* SiCl2CH3 adsorbed on Si-terminated hexagonal MoSi2(10-11): rev-vdW-DF2 shortest adsorbate-surface Si-Si bond length 2.37 Å, d(C–H) in the adsorbate 1.10 Å, d(C–Si) in the adsorbate 1.86 Å, longest Si-Cl bond length in the adsorbate 2.08 Å
* SiHCH3* on TiSi2(131) (C54 phase, Si/Ti termination, cell with a < b < c): rev-vdW-DF2 shortest adsorbate-surface Si-Si bond length 2.35 Å, minimum bond length from adsorbed-species silicon to surface titanium 2.66 Å, minimum bond length from adsorbed-species hydrogen to surface titanium 1.89 Å, d(C–H) in the adsorbate 1.10 Å, d(C–Si) in the adsorbate 1.89 Å, d(Si–H) in the adsorbate 1.68 Å